Calculated properties

crystal & symmetry & method & E$_{form}$ [eV per atom] \\
\hline
tetragonal Al$_5$CuTi$_2$ & #123 & r²SCAN & -0.44 \\